WC run on Fe5MnNi6 (P4/mmm, tetragonal), on the lattice of MnPt5Ni6 finished: magnetic moment per atom = 1.8 μB/atom
LDA run on FePTe3, sheet, +2% uniaxial strain in its plane, at right angles to a shortest lattice vector finished: E_vac − E_CBM = 4.9 eV
PBE+D3(BJ) run on HfSSe (P3m1, trigonal), +3% biaxial strain in the (0001) plane finished: volume per atom = 24 Å^3/atom
GGA-PBEsol run on Li2SrTa2Te7 (I4/mmm, tetragonal) finished: volume per atom = 27 Å^3/atom